Computed values

1. Y₂AuSi₂ (C2/m): DFT-r2SCAN field gradient Vzz (Au) 16.5 ×10²¹ V/m², field gradient's asymmetry (Au) 0.17, quadrupole coupling size (Au) 218 MHz, highest NQR line (Au) 110 MHz
2. Ca₃AuZn (C2/m): DFT-r2SCAN field gradient Vzz (Au) -5.15 ×10²¹ V/m², field gradient's asymmetry (Au) 0.10, quadrupole coupling size (Au) 68.1 MHz, highest NQR line (Au) 34.1 MHz
3. MnRhPt3 (Cmcm): DFT-r2SCAN field gradient Vzz (Rh) -0.97 ×10²¹ V/m²
4. Ba₅Ga₂As (I4/mcm): DFT-r2SCAN field gradient Vzz (Ga) -4.32 ×10²¹ V/m², field gradient's asymmetry (Ga) 0.58, quadrupole coupling size (Ga) 17.9 MHz, highest NQR line (Ga) 9.42 MHz
5. Nb₂RhIr (P4/mmm): DFT-r2SCAN field gradient Vzz (Ir) 6.08 ×10²¹ V/m², field gradient's asymmetry (Ir) 0.00, quadrupole coupling size (Ir) 120 MHz, highest NQR line (Ir) 60.0 MHz
6. Ba₃PtIn (C2/m): DFT-r2SCAN field gradient Vzz (Pt) -5.00 ×10²¹ V/m², field gradient's asymmetry (Pt) 0.79
7. ordered Mg₀.₅Hg₀.₂₅Zn₀.₂₅S (I4̄2m): DFT-r2SCAN field gradient Vzz (Hg) 4.59 ×10²¹ V/m², field gradient's asymmetry (Hg) 0.00, quadrupole coupling size (Hg) 43.0 MHz, highest NQR line (Hg) 21.5 MHz
8. LaRhPtSn2 (P4/nmm): DFT-r2SCAN field gradient Vzz (Pt) -1.52 ×10²¹ V/m², field gradient's asymmetry (Pt) 0.00